First-principles data

r2SCAN gives β-phase Ga₂O₃ (C2/m) doped on Ga sites to Ta/(Ta + Ga) = 1.67 at.% (6.3×10²⁰ Ta atoms/cm³) (periodic supercell, dopant charge state q = 0, site next to 6 O, undoped r2SCAN cell parameters, SOC not included) (remark: the same calculation in HSE06 missed its lab check) an optical effective mass along a (undoped host with as many electrons in rigid bands) of 0.398 m_e, an optical effective mass along b (undoped host with as many electrons in rigid bands) of 0.391 m_e and an optical effective mass normal to a and b (undoped host with as many electrons in rigid bands) of 0.382 m_e.